Simulation summary

rev-vdW-DF2 predicts that the formation of adsorbed cyclopentadiene and H* from cyclo[CH2CH2CHCHCH]* on Ru(10-15) (remark: this method missed its lab check) has an activation energy from the adsorbed reactant of 0.15 eV.
r²SCAN gives an O atom (bonded to 2 In and 1 Ga; 2.96 Å from the defect) at an O vacancy holding one H (charge -1; as H on metal; the missing O was bonded to 2 In, 1 Ga and 1 Zn; nearest metals In at 1.6 Å, In at 2.0 Å, Zn at 2.2 Å, Ga at 3.3 Å and Ga at 3.4 Å) in glassy InGaZnO4 (remark: not checked against measurements; a learned potential made the glass; metals trap two of the electrons, and in HSE06 such forms are almost never as stable as charge +1; without the cell's charged background, about 0.2 eV higher per unit of positive charge; with the core hole its sign may differ) an O 1s binding energy shift in the initial-state approximation, relative to the O mean in the pristine film of -0.05 eV and an initial-state chemical shift of the O 1s XPS binding energy from the same atom's defect-free value of 0.05 eV.
optB86b-vdW on r2SCAN geometries predicts that a neutral Al vacancy defect in tetragonal CuAl2 (space group I4/mcm, No. 140) (remark: not checked against measurements) has a formation energy relative to bulk Al of 1.39 eV.
LAK on r2SCAN geometries gives an O atom (bonded to 2 Ga and 1 Zn; 2.61 Å from the defect) at interstitial H (charge -1; as H on metal; nearest metals Ga at 1.6 Å, Zn at 2.6 Å, Zn at 2.9 Å, Zn at 3.0 Å and Zn at 3.0 Å) in amorphous InGaZnO_x (In/Ga/Zn molar ratio 1/1/4) (remark: such values missed their lab check; a learned potential made the glass; usually not the lowest form at this charge) a ¹⁷O QCC (C_Q) of 5.64 MHz.
PBEsol predicts that an anatase cell of 8 TiO2 units with 1 of its titanium atoms replaced by zirconium (coherently strained (001) film, biaxial ε_∥ = -2%, P2 symmetry) (remark: not checked against measurements; its symmetry isn't settled; a negative frequency is imaginary) has a lowest optical phonon frequency at q = 0 (24-atom cell, no non-analytic correction) of -7 cm^-1 and a max. optical phonon freq. at Γ (24-atom cell, no NAC) of 859 cm^-1.
ωB97X-D3(BJ) predicts that gaseous CuCp(NMe3)⁻ (doublet, in loosely held pieces, anion of: (cyclopentadienyl)(trimethylamine)copper) (remark: the ion is at best metastable) has a Cu-C distance (min.) of 2.421 Å and a Cu–N distance of 6.480 Å.
r2SCAN+rVV10 predicts that SiPh(OMe)3 adsorbed on amorphous SiO2 with 4.1 OH per nm² (molecularly adsorbed at 0.69 per nm²) (remark: one small patch, and a learned potential made the glass; the surface is metastable, as it has a lower form) has a shortest H···O hydrogen-bond distance (surface O-H donor) of 1.67 Å, a largest change in Si-O bond length on adsorption of 0.022 Å, a largest change in Si-C bond length on adsorption of -0.019 Å and a largest change in C-O bond length on adsorption of 0.019 Å.
HSE06-D3(BJ)//r2SCAN+rVV10 gives a neutral Si atom on Al's site in clean (11-20)-oriented AlN surface (periodic cell with a 1.07 nm² cross section) (remark: includes a rearrangement of the surface; its k-points omit Γ, so the gap may be too wide; the reference has a trapped carrier, so it depends on that one's depth) a calculated gap of the thin slab with its surface states (with Si in the fourth atomic layer) of 1.13 eV, a highest occupied level of the slab (with Si in the fourth atomic layer, relative to vacuum) of -3.39 eV and a lowest unoccupied level of the slab (with Si in the fourth atomic layer, relative to vacuum) of -2.26 eV.
r²SCAN predicts that InAs (F-43m) at 6.25% Zn occupancy of the In site (1.1×10²¹ Zn atoms per cm³) (neutral dopant repeated periodically, cell clamped at the dopant-free r2SCAN+rVV10 lattice, SO coupling ignored) (remark: not checked against measurements) has a ΔE_V on doping (host-core aligned) of 0.087 eV, a Bloch character retained by the valence band edge of 99 %, an atom-projected weight of Zn at the valence band edge E_V of 2.3 %, an energy shift of the bottom of the conduction band on doping, with the cores of the host atoms lined up of 0.097 eV, a Bloch spectral weight of the CB edge of 100 % and a projection of the CBM state onto Zn of 2.6 %.
r2SCAN+rVV10 gives P42/nmc ZrO2 containing 12.5 cation% Al, 6.25 cation% Ti and compensating vacancies on 3.12% of O sites (zero stress, one Zr26Al4Ti2O62 special quasirandom structure (SQS)) (remark: the tetragonal cell is distorted, and is tetragonal only on average) a volumetric mass density of 5.586 g/cm³ and an effective polar phonon frequency of 256 cm^-1.
optB88-vdW//rev-vdW-DF2 gives the elementary step SiHCH2CHCH2* + * → SiCH2CHCH2* + H* on CoSi2(111) with Si termination (remark: the same calculation in rev-vdW-DF2 missed its lab check) an activation energy from the adsorbed reactant of 0.92 eV.
r²SCAN predicts that a Si–H defect pair (Si_Zr–H_i) in monoclinic ZrO2 (charge -1, atom: O with 1 Si at 1.63 Å and 2 Zr at 2.12 to 2.22 Å, 1.6 Å from the defect) has a ground-state Bader charge of O of -1.51 e and an O Bader charge variation ΔQ with respect to the perfect lattice of -0.21 e.
B2GP-PLYP-D3(BJ)//ωB97X-D3(BJ) predicts that the gas-phase dissociative electron attachment e⁻ + SiMe2(vinyl) → SiMe(vinyl) + CH3⁻ (remark: not checked against measurements) has a thermochemical reaction threshold ΔE(0 K) of 2.64 eV.
RPBE//r2SCAN+rVV10 gives the etch step *MoO2Cl + *Cl → MoO2Cl2(g) (the Mo is an adatom, and takes Cl from the terrace) on Mo(110) at a terrace loading of 0.9 Cl/nm² (lateral cell area of 1.12 nm²) (remark: not checked against measurements; a higher saddle may lie on the way) an activation energy E_a of 0.76 eV, a barrier for the reverse step, starting from the adsorbed products of 0.03 eV and an overall barrier including desorption (largest rise from any state to a later one) of 3.35 eV.
PBE0-D3(BJ)//ωB97X-D3(BJ) gives the product complex of the gas-phase reaction Zr(N(CH3)2)4 + SiH(NH2)3 → ZrH(N(CH3)2)3 + Si(NH2)3(N(CH3)2) (singlet; second reactant: a molecular model of a hydride on nitride; surface modeled: silicon nitride) (remark: not checked against measurements) an enthalpy minus the summed enthalpies of the isolated reactants, all at 298 K of -51.8 kJ/mol.
RPBE on rescaled rev-vdW-DF2 geometries predicts that Zn substituting for one Ti atom at a depth of 4.2 Å in Al-terminated γ-TiAl(110) (indexed on the four-atom unit cell) (remark: the same calculation in rev-vdW-DF2 missed its lab check on pure metals) has a Zn-for-Ti substitution energy vs. solid zinc and titanium of 0.37 eV.